Computed values

## gas-phase dissociative electron attachment e⁻ + Cu(hfac)(vtms) → Cu(hfac)⁻ + SiMe3(vinyl), hfac: hexafluoroacetylacetonato, vtms: vinyltrimethylsilane
B2GP-PLYP-D3(BJ)//ωB97X-D3(BJ) results
remark: not checked against measurements
0 K thermochemical limit for the reaction: 0.52 eV

## gas-phase dissociative ionization e⁻ + TiF4(NMe3) → TiF4⁺ + NMe3 + 2 e⁻
ωB97M-V//ωB97X-D3(BJ) results
remark: not checked against measurements
0 K thermochemical limit for the reaction: 15.34 eV

## the gas-phase dissociative electron attachment e⁻ + SeBr4 → SeBr3 + Br⁻
r2SCAN-D4//ωB97X-D3(BJ) results
remark: not checked against measurements
0 K thermochemical limit for the reaction: -2.05 eV

## gas-phase ion-pair formation e⁻ + SiH3(tBu) → SiH2(tBu)⁺ + H⁻ + e⁻
r2SCAN-D4//ωB97X-D3(BJ) results
remark: not checked against measurements
0 K thermochemical limit for the reaction: 10.01 eV

## gas-phase dissociative ionization e⁻ + IrCp(NMe3) → Ir(NMe3)⁺ (rearranged) + Cp + 2 e⁻
r2SCAN-D4//ωB97X-D3(BJ) results
remark: not checked against measurements
0 K thermochemical limit for the reaction: 9.16 eV

## the gas-phase ion-pair formation e⁻ + Se(OH)(OiPr) → Se(OiPr)⁺ + OH⁻ + e⁻
CCSD(T)//ωB97X-D3(BJ) results
remark: not checked against measurements
0 K thermochemical limit for the reaction: 9.53 eV

## dissociative electron capture by gaseous SnBr3I to give SnBr2I⁻ and atomic bromine
PBE0-D3(BJ)//ωB97X-D3(BJ) results
remark: not checked against measurements
0 K thermochemical limit for the reaction: -0.99 eV

## gas-phase ion-pair formation e⁻ + Se(NH2)(OiPr) → Se(OiPr)⁺ + NH2⁻ + e⁻
ωB97M-V//ωB97X-D3(BJ) results
remark: not checked against measurements
0 K thermochemical limit for the reaction: 10.27 eV

## the gas-phase dissociative ionization e⁻ + MeSH → SMe⁺ + H + 2 e⁻, parent molecule: methanethiol
B2GP-PLYP-D3(BJ)//ωB97X-D3(BJ) results
remark: not checked against measurements
0 K thermochemical limit for the reaction: 12.68 eV

## gas-phase dissociative electron attachment e⁻ + SeH(SiMe3) → SeH + SiMe3⁻
ωB97M-V//ωB97X-D3(BJ) results
remark: not checked against measurements
0 K thermochemical limit for the reaction: 2.63 eV

## gas-phase dissociative electron attachment e⁻ + ZnMe(dmp) → ZnMe⁻ + dmp, dmp: 3-dimethylaminopropyl
B2GP-PLYP-D3(BJ)//ωB97X-D3(BJ) results
remark: not checked against measurements
0 K thermochemical limit for the reaction: 2.55 eV

## gas-phase electron-impact dissociative ionization e + Mn2(CO)10 → Mn(CO)5⁺ + Mn(CO)5 + 2e
B2GP-PLYP-D3(BJ)//ωB97X-D3(BJ) results
remark: this method's mean absolute error is over its lab check's limit; the double hybrid and the other functionals disagree
0 K thermochemical limit for the reaction: 10.54 eV

## gas-phase dissociative ionization e⁻ + SiCpF → SiCp⁺ + F + 2 e⁻
B2GP-PLYP-D3(BJ)//ωB97X-D3(BJ) results
remark: not checked against measurements
0 K thermochemical limit for the reaction: 11.23 eV

## gas-phase dissociative electron attachment e⁻ + Co(C2Me2)(CO)(NO) → Co(C2Me2)(NO)⁻ + CO, C2Me2: 2-butyne
ωB97M-V//ωB97X-D3(BJ) results
remark: not checked against measurements; spin-contaminated
0 K thermochemical limit for the reaction: 0.13 eV

## gas-phase ion-pair formation e⁻ + Si(OH)2(OMe)2 → Si(OH)(OMe)2⁺ + OH⁻ + e⁻
CCSD(T)//ωB97X-D3(BJ) results
remark: not checked against measurements
0 K thermochemical limit for the reaction: 10.39 eV

## gas-phase DEA channel SiF3(NCO) + e⁻ → SiF3 + NCO⁻
CCSD(T)//ωB97X-D3(BJ) results
remark: not checked against measurements
0 K thermochemical limit for the reaction: 1.95 eV